DFT results

CaZn₂GaAl [#119] | HSE | ΔH_f -0.30 eV atom⁻¹
HfTiCu [#107], -1.5% axial strain in the [100] direction | PET-OMat-S (machine-learned potential) | volume per atom 17.0 Å³ per atom
nisbite (NiSb₂) | SCAN | DOS within ~0.2 eV of E_F 0.406 states/eV per atom
InGa2P3 [I-4m2], +3% biaxial strain in the (001) plane | r²SCAN | perpendicular strain ε_⊥ along the (001) normal -2.866 %